| compound | symmetry | theory | 5s-projected electron count per In site in the occupied bands | mean energy of the filled indium 5s states measured from the valence band edge [eV] | 5p-projected electron count per In site in the occupied bands | mean energy of the filled indium 5p states measured from the valence band edge [eV] | 2p-projected electron count per F site in the occupied bands | mean energy of the filled fluorine 2p states measured from the valence band edge [eV] |
|---|---|---|---|---|---|---|---|---|
| KTl2InF6 | I4/m | DFT-r2SCAN | 0.4 | -4.60 | 0.6 | -3.23 | 5.7 | -2.08 |